Computed values

Calculations on an N atom (in C4H12NSi; bonded to 2 C and Si) of the adsorbed product of the step Si-H* + SiH2(NEt2)2 → Si-SiH2(NEt2)* + HNEt2 on H-terminated Si0.5Ge0.5(100)-(2×1) (one H per dimer atom) (coverage 0.82 per nm²) with HSE06 ΔSCF on r2SCAN+rVV10 geometries (remark: not checked against measurements; one random arrangement of the alloy; the product may have lower forms) yield a core-level N 1s binding-energy shift (relative to N bonded to 2 C and Si in gaseous SiH2(NEt2)2) of -0.83 eV.
With r2SCAN ΔSCF on r2SCAN+rVV10 geometries, we obtain for an N atom (in C6H18N3Ti; bonded to 2 H and Ti) of the adsorbed product of the step N-Ti(NEtMe)3* + NH3 → N-Ti(NH2)(NEtMe)2* + HNEtMe (earlier: Ti(NEtMe)4 binds at N-H and loses NEtMe as HNEtMe) on (111) face of TiN with NH filling all positions of the missing next nitrogen layer (coverage 1.08 per nm²) (remark: not checked against measurements; an idealized termination; the product may have lower forms; the hole is probably overscreened in this small cell) a core-level N 1s binding-energy shift (relative to N bonded to 3 H in gaseous NH3, after adding the adsorbate-free surface's work function) of -5.44 eV and a final-state (screening) part of the N 1s shift (relative to N bonded to 3 H in gaseous NH3, after adding the adsorbate-free surface's work function) of -3.80 eV.
Calculations on an N atom (bonded to H, C and Si, and to Cu of the surface) of intact adsorbed SiH2(NHtBu)2 on bare Cu(111) (coverage 0.67 per nm²) with PBEsol ΔSCF on r2SCAN+rVV10 geometries (remark: not checked against measurements) yield a core-level N 1s binding-energy shift (relative to N bonded to H, C and Si in gaseous SiH2(NHtBu)2, after adding the adsorbate-free surface's work function) of -0.12 eV.
Calculations on an N atom (bonded to 2 Al at 1.80 Å and 1 Ga at 1.85 Å; 0.0 Å from the defect's centre; 1.1 Å into the Al0.25Ga0.75N from the interface at the N face (000-1) of Al0.25Ga0.75N) at an N dangling bond (backed by two Al and one Ga) (charge -1; 1.1 Å into the Al0.25Ga0.75N from the interface at the N face (000-1) of Al0.25Ga0.75N) in a stack of SiO2/Al0.25Ga0.75N structure with polar interfaces with r2SCAN ΔSCF on HSE06 geometries (remark: atoms' shifts narrowly missed their lab check; one small model of the interface) yield a core-level N 1s binding-energy shift (relative to the same atom without the defect) of -2.80 eV.
With HSE06 ΔSCF, we obtain for an N atom (bonded to 2 Si at 1.69 to 1.75 Å and 1 Al at 1.76 Å; bonded to the added Al; 3.0 Å into the amorphous Si3N4 from the interface) at a Si dangling bond (backed by three N) with Al in place of the Si (charge 0; 1.8 Å into the amorphous Si3N4 from the interface) in a stack of SiO2-covered Si3N4 (remark: atoms' shifts narrowly missed their lab check; one small model of the interface) a core-level N 1s binding-energy shift (relative to the same atom without the defect) of -0.36 eV.
With r2SCAN ΔSCF on r2SCAN+rVV10 geometries, we obtain for an N atom (bonded to 2 C and Si, and to Si of the surface) of intact adsorbed SiH3(NMe2) on pristine (010) facet of Pnma NiSi (smallest lattice constant b) (coverage 0.89 per nm²) (remark: not checked against measurements; the thin slab distorts; the surface is metastable, as it has a lower form) a core-level N 1s binding-energy shift (relative to N bonded to 2 C and Si in gaseous SiH3(NMe2), after adding the adsorbate-free surface's work function) of 0.47 eV, an initial-state part of the N 1s shift (relative to N bonded to 2 C and Si in gaseous SiH3(NMe2), after adding the adsorbate-free surface's work function) of 3.19 eV and a final-state (screening) part of the N 1s shift (relative to N bonded to 2 C and Si in gaseous SiH3(NMe2), after adding the adsorbate-free surface's work function) of -2.72 eV.
With r2SCAN ΔSCF on r2SCAN+rVV10 geometries, we obtain for an N atom (bonded to 2 C and Hf; N-C 1.45 Å, N-Hf 2.09 Å) of intact adsorbed HfCp(NMe2)3 on Ir(111), with a quarter layer of O in fcc hollows (2×2) (coverage 0.98 per nm²) (remark: not checked against measurements; the hole is probably overscreened in this small cell; a charge-transfer final state, so the main line may lie higher) a core-level N 1s binding-energy shift (relative to N bonded to 2 C and Hf in gaseous HfCp(NMe2)3, a mean over 3 such atoms, after adding the adsorbate-free surface's work function) of 0.11 eV and a final-state (screening) part of the N 1s shift (relative to N bonded to 2 C and Hf in gaseous HfCp(NMe2)3, a mean over 3 such atoms, after adding the adsorbate-free surface's work function) of -1.47 eV.
With HSE06 ΔSCF on r2SCAN geometries, we obtain for N on O's site next to Ti on In's site in bixbyite In2O3 (Ia-3) (charge 0, on the In site with 6 O at 2.13 to 2.23 Å, atom: N with 1 Ti at 1.86 Å and 3 In at 2.22 to 2.25 Å, part of the defect) (remark: such values missed their lab check) a core-level N 1s binding-energy shift (relative to N on O's site at charge -1) of 0.66 eV.
With PBEsol ΔSCF on r2SCAN geometries, we obtain for Ti on Al's site next to Zn on Al's site in wurtzite AlN (P63mc) (charge 0, atom: N with 1 Ti at 1.87 Å, 2 Al at 1.88 Å and 1 Zn at 2.07 Å, 1.9 Å from the defect) (remark: such values missed their lab check) a core-level N 1s binding-energy shift (relative to the perfect crystal) of 0.00 eV.
Calculations on an N atom (bonded to 2 C, and to Al of the surface) of intact adsorbed pyridine on clean (1-102)-oriented α-Al2O3 surface (coverage 0.82 per nm²) with r2SCAN ΔSCF on r2SCAN+rVV10 geometries (remark: not checked against measurements) yield a core-level N 1s binding-energy shift (relative to N bonded to 2 C in gaseous pyridine) of 1.00 eV, an initial-state part of the N 1s shift (relative to N bonded to 2 C in gaseous pyridine) of 2.13 eV and a final-state (screening) part of the N 1s shift (relative to N bonded to 2 C in gaseous pyridine) of -1.13 eV.
Calculations on an N atom (in C4H12NSi; bonded to 2 C and Si, and to Ta of the surface) of reacted SiMe2(NMe2)2 (split into C4H12NSi (on Ta), C2H5N (on Ta) and H (on Ta)) on clean (110) surface of tantalum (coverage 0.81 per nm²) with r2SCAN ΔSCF on r2SCAN+rVV10 geometries (remark: not checked against measurements; other products may be lower) yield a core-level N 1s binding-energy shift (relative to N bonded to 2 C and Si in gaseous SiMe2(NMe2)2, after adding the adsorbate-free surface's work function) of 0.32 eV, an initial-state part of the N 1s shift (relative to N bonded to 2 C and Si in gaseous SiMe2(NMe2)2, after adding the adsorbate-free surface's work function) of 2.90 eV and a final-state (screening) part of the N 1s shift (relative to N bonded to 2 C and Si in gaseous SiMe2(NMe2)2, after adding the adsorbate-free surface's work function) of -2.58 eV.
With HSE06 ΔSCF on r2SCAN+rVV10 geometries, we obtain for an N atom (bonded to 2 C and Si, and to Hf of the surface) of intact adsorbed SiH3(NEt2) on OH-terminated amorphous HfO2 (6.7 OH nm⁻²) (coverage 0.84 per nm²) (remark: not checked against measurements; one small patch, and a learned potential made the glass) a core-level N 1s binding-energy shift (relative to N bonded to 2 C and Si in gaseous SiH3(NEt2)) of -0.37 eV.
With HSE06 ΔSCF on r2SCAN+rVV10 geometries, we obtain for an N atom (in H3N2; bonded to 2 H and N, and to In of the surface) of the adsorbed product of the step N2H4 → NHNH2* + H* (N2H4 dissociates at a bond to H) on clean InAs(110) surface (coverage 0.64 per nm²) (remark: not checked against measurements; the product may have lower forms) a core-level N 1s binding-energy shift (relative to N bonded to 2 H and N in gaseous N2H4) of -1.25 eV.
With LAK ΔSCF on r2SCAN geometries, we obtain for an N atom (bonded to 4 Ti at 1.85 to 2.42 Å; 2.2 Å from the defect's centre; 0.4 Å into the electrode from the electrode's outer plane that the polarization points towards) at interstitial O (2.6 Å into the electrode from the electrode's outer plane that the polarization points towards) in a stack of orthorhombic Hf0.5Zr0.5O2 between TiN(111) electrodes (remark: atoms' shifts narrowly missed their lab check; one small model of the interface; a lower structure may be missing; the stack's own moments are left out) a core-level N 1s binding-energy shift (relative to the same atom without the defect) of -1.23 eV.
With PBEsol ΔSCF on r2SCAN geometries, we obtain for a pair made of a P-on-N substitution and a Be-on-Ga substitution in hexagonal GaN (charge +1, atom: N with 1 Be at 1.73 Å, 1 P at 1.89 Å and 2 Ga at 2.04 to 2.05 Å, 1.7 Å from the defect) (remark: such values missed their lab check) a core-level N 1s binding-energy shift (relative to the perfect crystal) of 0.95 eV.
With r2SCAN ΔSCF on r2SCAN+rVV10 geometries, we obtain for an N atom (bonded to 2 H and C, and to Ga of the surface; donating an H bond to O) of intact adsorbed aniline on beta-Ga2O3 (010) (clean surface) (coverage 0.73 per nm²) (remark: not checked against measurements; the surface is metastable, as it has a lower form) a core-level N 1s binding-energy shift (relative to N bonded to 2 H and C in gaseous aniline) of 0.88 eV, an initial-state part of the N 1s shift (relative to N bonded to 2 H and C in gaseous aniline) of 2.42 eV and a final-state (screening) part of the N 1s shift (relative to N bonded to 2 H and C in gaseous aniline) of -1.54 eV.
With PBEsol ΔSCF on r2SCAN+rVV10 geometries, we obtain for an N atom (bonded to 2 C and Hf, and to Ta of the surface; one of 3 alike) of intact adsorbed HfCp(NMe2)3 on structurally distorted (100)-oriented cubic TaN with a bare surface (coverage 0.65 per nm²) (remark: not checked against measurements; the thin slab distorts; the surface is metastable, as it has a lower form; the slab is probably too thin, so it may be 0.4 eV off; a bond of the surface opens) a core-level N 1s binding-energy shift (relative to N bonded to 2 C and Hf in gaseous HfCp(NMe2)3, a mean over 3 such atoms, after adding the adsorbate-free surface's work function) of -0.50 eV.
Calculations on Mg on B's site next to Si on B's site in h-BN (P63/mmc) (at the measured lattice, charge 0, atom: N with 1 B at 1.39 Å, 1 Si at 1.61 Å and 1 Mg at 1.97 Å, 1.6 Å from the defect) with HSE06 ΔSCF on r2SCAN geometries (remark: such values missed their lab check) yield a core-level N 1s binding-energy shift (relative to the perfect crystal) of -2.02 eV.
With r2SCAN ΔSCF on r2SCAN+rVV10 geometries, we obtain for an N atom (in a molecule with no bond to the surface; bonded to 2 C and Hf; one of 3 alike) of intact adsorbed HfCp(NMe2)3 on (2×1)-reconstructed Si(100) surface with one Si–OH and one Si–H per dimer, all Si–OH on the same side of the row (coverage 0.85 per nm²) (remark: not checked against measurements; the surface is metastable, as it has a lower form) a core-level N 1s binding-energy shift (relative to N bonded to 2 C and Hf in gaseous HfCp(NMe2)3, a mean over 3 such atoms) of 0.07 eV, an initial-state part of the N 1s shift (relative to N bonded to 2 C and Hf in gaseous HfCp(NMe2)3, a mean over 3 such atoms) of 0.94 eV and a final-state (screening) part of the N 1s shift (relative to N bonded to 2 C and Hf in gaseous HfCp(NMe2)3, a mean over 3 such atoms) of -0.87 eV.
Calculations on an N atom (in C2H6N; bonded to 2 C, and to Ge of the surface) of the adsorbed product of the step Zr(NMe2)4 → Zr(NMe2)3* + NMe2* on unpassivated germanium (100) in the p(2×2) tilted-dimer structure (coverage 0.78 per nm²) with r2SCAN ΔSCF on r2SCAN+rVV10 geometries (remark: not checked against measurements; the product may have lower forms) yield a core-level N 1s binding-energy shift (relative to N bonded to 2 C and Zr in gaseous Zr(NMe2)4) of -0.24 eV, an initial-state part of the N 1s shift (relative to N bonded to 2 C and Zr in gaseous Zr(NMe2)4) of 1.40 eV and a final-state (screening) part of the N 1s shift (relative to N bonded to 2 C and Zr in gaseous Zr(NMe2)4) of -1.64 eV.
Calculations on an N atom (bonded to 2 C and Hf, and to Pd of the surface; one of 3 alike) of intact adsorbed HfCp(NMe2)3 on clean (111) surface of palladium (coverage 0.95 per nm²) with RPBE ΔSCF on r2SCAN+rVV10 geometries (remark: not checked against measurements) yield a core-level N 1s binding-energy shift (relative to N bonded to 2 C and Hf in gaseous HfCp(NMe2)3, a mean over 3 such atoms, after adding the adsorbate-free surface's work function) of 0.76 eV.
Calculations on an N atom (in C8H24MoN4; bonded to 2 C and Mo; one of 3 alike) of reacted Mo(NMe2)4 (inserted into a surface Si-O bond) on a-SiO2 with F coverage of 4.1 nm⁻² (coverage 0.69 per nm²) with HSE06 ΔSCF on r2SCAN+rVV10 geometries (remark: not checked against measurements; one small patch, and a learned potential made the glass; the surface is metastable, as it has a lower form; other products may be lower) yield a core-level N 1s binding-energy shift (relative to N bonded to 2 C and Mo in gaseous Mo(NMe2)4) of 0.03 eV.
With PBEsol ΔSCF on r2SCAN+rVV10 geometries, we obtain for an N atom (in C6H15InN; bonded to 3 C; accepting an H bond from O) of the adsorbed product of the step O-H* + InMe2(dmp) → O-InMe(dmp)* + CH4 (dmp = 3-dimethylaminopropyl) on hydroxylated wurtzite ZnO(0001), with 5.6 bridging OH per nm² (coverage 0.92 per nm²) (remark: not checked against measurements; the slab has an unscreened polarization field; the product may have lower forms) a core-level N 1s binding-energy shift (relative to N bonded to 3 C and In in gaseous InMe2(dmp)) of -2.37 eV.
Calculations on an N atom (bonded to 3 Ga at 1.84 to 1.85 Å; 2.1 Å from the defect's centre; 6.1 Å into the GaN from the interface at the N face (000-1) of GaN) at a Ga vacancy (charge -3; 6.1 Å into the GaN from the interface at the Ga face (0001) of GaN) in a stack of Al2O3 on GaN(0001) with r2SCAN ΔSCF on HSE06 geometries (remark: atoms' shifts narrowly missed their lab check; one small model of the interface; the glass has partly ordered) yield a core-level N 1s binding-energy shift (relative to the same atom without the defect) of -2.34 eV.
With r2SCAN ΔSCF on r2SCAN+rVV10 geometries, we obtain for an N atom (bonded to H, C and Si, and to Zr of the surface) of intact adsorbed SiH2(NHtBu)2 on hydroxylated monoclinic ZrO2(-111) surface (4.5 bridging OH/nm²) (coverage 0.75 per nm²) (remark: not checked against measurements; a bond of the surface opens) a core-level N 1s binding-energy shift (relative to N bonded to H, C and Si in gaseous SiH2(NHtBu)2) of -0.55 eV, an initial-state part of the N 1s shift (relative to N bonded to H, C and Si in gaseous SiH2(NHtBu)2) of 0.92 eV and a final-state (screening) part of the N 1s shift (relative to N bonded to H, C and Si in gaseous SiH2(NHtBu)2) of -1.47 eV.
With r2SCAN ΔSCF on r2SCAN+rVV10 geometries, we obtain for an N atom (bonded to 2 C and Zr) of intact adsorbed Zr(NMe2)4 on clean MgO(100) surface (coverage 0.71 per nm²) (remark: not checked against measurements) a core-level N 1s binding-energy shift (relative to N bonded to 2 C and Zr in gaseous Zr(NMe2)4) of -0.94 eV, an initial-state part of the N 1s shift (relative to N bonded to 2 C and Zr in gaseous Zr(NMe2)4) of -0.18 eV and a final-state (screening) part of the N 1s shift (relative to N bonded to 2 C and Zr in gaseous Zr(NMe2)4) of -0.76 eV.
Calculations on an N atom (in C8H24N4Ta; bonded to 2 C and Ta; one of 3 alike) of reacted Ta(NMe2)5 (split into C8H24N4Ta (on Mo and O) and C2H6N (on Mo)) on half-monolayer (2×1) phase of O in triply coordinated sites on Mo(110) (coverage 0.89 per nm²) with RPBE ΔSCF on r2SCAN+rVV10 geometries (remark: not checked against measurements; other products may be lower; the hole is probably overscreened in this small cell) yield a core-level N 1s binding-energy shift (relative to N bonded to 2 C and Ta in gaseous Ta(NMe2)5, a mean over 5 such atoms, after adding the adsorbate-free surface's work function) of 0.52 eV.
Calculations on an N atom (bonded to 2 C and Ta, and to W of the surface; one of 3 alike) of intact adsorbed Ta(NMe2)5 on bare W(110) (coverage 0.88 per nm²) with PBEsol ΔSCF on r2SCAN+rVV10 geometries (remark: not checked against measurements; partly dissociated, with a bond stretched by over 18%; at best metastable, as a reacted form is lower) yield a core-level N 1s binding-energy shift (relative to N bonded to 2 C and Ta in gaseous Ta(NMe2)5, a mean over 5 such atoms, after adding the adsorbate-free surface's work function) of 0.56 eV.
With HSE06 ΔSCF, we obtain for an N atom (bonded to 4 Ga at 1.96 to 2.00 Å; 2.9 Å from the defect's centre; 1.6 Å into the GaN from the interface at the Ga face (0001) of GaN) at an N vacancy (charge -1; 3.9 Å into the GaN from the interface at the Ga face (0001) of GaN) in a stack of SiO2/GaN structure with polar interfaces (remark: atoms' shifts narrowly missed their lab check; one small model of the interface) a core-level N 1s binding-energy shift (relative to the same atom without the defect) of -0.49 eV.
With HSE06 ΔSCF, we obtain for an N atom (bonded to 1 H at 1.02 Å and 2 Si at 1.75 to 1.89 Å; 3.5 Å from the defect's centre; 1.9 Å into the amorphous Si3N4 from the interface at the N face (000-1) of GaN) at an N vacancy (charge -1; 5.3 Å into the amorphous Si3N4 from the interface at the N face (000-1) of GaN) in a stack of Si3N4/GaN structure with polar interfaces (remark: atoms' shifts narrowly missed their lab check; one small model of the interface) a core-level N 1s binding-energy shift (relative to the same atom without the defect) of -0.73 eV.
Calculations on an N atom (bonded to 4 Ta at 2.03 to 2.38 Å and 1 La at 2.51 Å; bonded to the added La; in the electrode's outer plane) at La on Ta's site (0.8 Å outside the electrode's outer plane) in a stack of TaN(001)/a-Al2O3/TaN(001) MIM structure with 4.8 added oxygen atoms per nm² with r2SCAN ΔSCF (remark: atoms' shifts narrowly missed their lab check; one small model of the interface; the stack has a lower, rebuilt form; includes a wider rearrangement of the stack; atoms move off their sites) yield a core-level N 1s binding-energy shift (relative to the same atom without the defect) of -0.89 eV.
With r2SCAN ΔSCF on r2SCAN+rVV10 geometries, we obtain for an N atom (bonded to 2 C and Si, and to Cu of the surface) of intact adsorbed SiMe2(NMe2)2 on clean Cu2O(111) surface (coverage 0.81 per nm²) (remark: not checked against measurements; another termination may be more stable; the surface is metastable, as it has a lower form) a core-level N 1s binding-energy shift (relative to N bonded to 2 C and Si in gaseous SiMe2(NMe2)2) of 1.28 eV, an initial-state part of the N 1s shift (relative to N bonded to 2 C and Si in gaseous SiMe2(NMe2)2) of 3.06 eV and a final-state (screening) part of the N 1s shift (relative to N bonded to 2 C and Si in gaseous SiMe2(NMe2)2) of -1.78 eV.